In2GaAl2Sb5 (space group R3m); PBE; shear modulus (Hill average): 22.27 GPa; Young's modulus (Hill average): 56.86 GPa; elastic constant C11: 74.27 GPa; elastic constant C12: 30.39 GPa; elastic constant C13: 22.02 GPa; elastic constant C33: 84.75 GPa
Co3Cu2 (space group No. 71), (001) surface, thickness t = 19.0 Å; PBE; density of states within about 0.2 eV of the Fermi level: 1.039 states/eV per atom; spin polarisation near the Fermi level: -68.32 %; largest spin moment on one atom: 1.670 μB
Bi3SbSe3Te3, point defect I_Se (next to 3 Bi) in a sheet, 1 out of 6; LDA; work function: 4.61 eV
GaPO4 (space group I-4), neutral P interstitial, 30-atom cell; HSE06@PBE; calculated gap between filled and empty levels: 2.204 eV; net spin moment of the cell: 1 μB; largest spin moment on one atom: 0.228 μB
AuCuSn8 (space group No. 21); PBEsol; lattice constant a: 6.437 Å; lattice constant b: 11.61 Å; lattice constant c: 6.452 Å
TiHfCN (space group No. 123); PBEsol; elastic Debye temperature: 680.5 K
NaLiTaNbO6 (space group No. 5); PBE (remark: doubtful: the cell and its end members may not have kept one structure); energy of mixing from Li2TaNbO6 and Na2TaNbO6 in the C2 structure: -4.983 meV/atom
Al4In2WO12 (space group No. 1); PBEsol; energy of mixing from Al6WO12 and In6WO12 in the R-3 structure: 39.99 meV/atom
BaLaCuBO5 (space group No. 100), point defect Ag_Cu, 1 out of 4; vdW-DF-cx (remark: doubtful: it includes the strain energy of another functional's geometry); substitution energy: 1.34 eV
TiTa3C3 (space group R3m), (11-20) surface, 7.7 Å film; LDA; mean distance to the nearest neighbour: 2.060 Å; distance between the film's outermost nuclei: 6.131 Å; shortest distance between two atoms: 2.008 Å
CoPt3Cu2 (space group No. 156), point defect Ir_Pt (next to 3 Co and 9 Pt), 16.7% Ir doping; PBEsol; density of states within about 0.4 eV of the Fermi level: 0.842 states/eV per atom; spin polarisation near the Fermi level: -23.73 %; net spin moment of the cell: 4.044 μB; largest spin moment on one atom: 1.829 μB
rock-salt lead(II) telluride; r2SCAN; calculated smallest direct gap: 1.117 eV [experiment: smallest direct gap = 0.32 eV (rocksalt, 300 K, direct)]
Bi3SbSe2Te4, neutral Te-on-Bi antisite (site 2 of 3) in a sheet, 20-atom cell; PBE+D3(BJ) (remark: doubtful); net spin moment of the cell: 0.427 μB; largest spin moment on one atom: 0.131 μB
NaAuTe (space group No. 194), (11-20) surface, thickness t = 7.1 Å; PBE+D4; calculated smallest direct gap: 1.390 eV
KLi4NbO5 (space group No. 2), neutral point defect Li_Nb, 44-atom cell, μi = μi(pure element); MACE-MPA-0 (machine-learned potential); defect formation energy: 11.14 eV
rock-salt tin antimonide (space group No. 225), (110) surface, thickness t = 4.3 Å; PBE; density of states within about 0.2 eV of the Fermi level: 0.788 states/eV per atom
BaSnS2 (space group No. 14), (010) surface, thickness t = 5.9 Å; AM05; ionization potential: 3.58 eV
Hg4SeTe2S (space group No. 6); r2SCAN (remark: doubtful: it includes the strain energy of another functional's geometry); energy of mixing from Hg4SeTe3 and Hg4SeS3 in the Pmm2 structure: 8.842 meV/atom
quartz (silicon dioxide) (space group No. 154), (0001) surface, thickness t = 5.5 Å; rSCAN; ionization potential: 8.65 eV [experiment: SiO2 (amorphous): ionisation energy = 9.4 eV]
rh-indium sesquioxide, point defect Hg_In, 1 out of 12; PBE+D3(BJ) (remark: doubtful: it includes the strain energy of another functional's geometry); substitution energy: 3.99 eV
hafnium disulphide (space group No. 122); r2SCAN; lattice constant c: 10.53 Å
NaSb (space group No. 14), neutral point defect O_i, Sb-rich environment, 32 atoms per supercell; SevenNet-0 (machine-learned potential); defect formation energy: -2.15 eV
VCoSi (space group No. 216), point defect Zn_Si, 1 out of 8; PBE (remark: doubtful: the moment doesn't fit the electron count, so bands are partly filled on this k-mesh); calculated gap between filled and empty levels: 0.000 eV
FeCo3 (space group No. 15); MEAM (force field); shear modulus (Hill average): 73.42 GPa; Young's modulus (Hill average): 196.2 GPa